Computed values

* Fe3TiSn2(PO4)6 (space group R3): r2SCAN+U density of states effective mass for electrons 7.4 m_e, NC (300 K) 5.1e+20 per cm³, energy distance to the next-lowest conduction band with the same spin orientation 1.09 eV, hole DOS effective mass 10 m_e, effective density of states in the valence band at room temperature 8.5e+20 per cm³, ΔE to next VB (same spin) 0.41 eV
* TaTe2Br6 (space group P-1): r2SCAN+rVV10 density of states effective mass for electrons 3.4 m_e, NC (300 K) 1.6e+20 per cm³, energy separation between the two lowest conduction bands 0.69 eV, valence-band hole effective mass 2.4 m_e, hole DOS effective mass 2.2 m_e, effective density of states in the valence band at room temperature 8.1e+19 per cm³